Q: What does r2SCAN give for V5C4 (I4/m)?
A: The formation energy from the elements is -0.62 eV per atom.